LiMg₂InTe₄ in I4̄2m by HSE06 → calculated min. direct gap 2.68 eV, calculated band gap in the presence of spin-orbit coupling 2.40 eV, calculated minimum direct band gap with spin-orbit coupling 2.40 eV
Ca₆N₃ICl₂ in P3̄m1 by r²SCAN → calculated min. direct gap 2.75 eV, calculated band gap in the presence of spin-orbit coupling 2.43 eV
RbAcPdO3 in C2/m by HSE06 → calculated min. direct gap 2.45 eV, calculated band gap in the presence of spin-orbit coupling 1.92 eV, calculated minimum direct band gap with spin-orbit coupling 2.44 eV
C₁₄H₁₄CoN₂O₄ in P1̄ by HSE06 → calculated min. direct gap 2.94 eV
ZnSnSbP in Cc by r2SCAN+rVV10 → calculated min. direct gap 0.59 eV, calculated band gap in the presence of spin-orbit coupling 0.53 eV
SrAlRuO₆ in P312 by HSE06 → calculated min. direct gap 1.36 eV
CaGa₂As₂ in R3̄m by HSE06 → calculated min. direct gap 0.45 eV, calculated band gap in the presence of spin-orbit coupling 0.38 eV, calculated minimum direct band gap with spin-orbit coupling 0.44 eV
C6H5NO4S in P21/c by HSE06 → calculated min. direct gap 3.33 eV, calculated band gap in the presence of spin-orbit coupling 3.33 eV
YNb₃S₆ in P6₃/mcm by HSE06 → calculated min. direct gap 1.43 eV, calculated band gap in the presence of spin-orbit coupling 0.85 eV
Tm3U2O10 in C2/m by HSE06 (remark: 4f levels left out) → calculated min. direct gap 1.76 eV
SrPbSiS₄ in P2₁/m by r2SCAN+rVV10 → calculated min. direct gap 2.98 eV, calculated band gap in the presence of spin-orbit coupling 2.50 eV
AcMg₃Bi₃ in R3̄ by r2SCAN+rVV10 → calculated min. direct gap 1.26 eV, calculated band gap in the presence of spin-orbit coupling 0.52 eV
Pr2O2BrCl in P4mm by HSE06 (remark: 4f levels left out) → calculated min. direct gap 5.81 eV
CaZnMn₃Si₅O₁₅ in P1̄ by HSE06 → calculated min. direct gap 4.58 eV
Cs3Sn2I4Br3 in Imm2 by r2SCAN+rVV10 → calculated min. direct gap 0.85 eV, calculated band gap in the presence of spin-orbit coupling 0.68 eV
LiNpZrSe4 in Imma by HSE06 → calculated min. direct gap 0.40 eV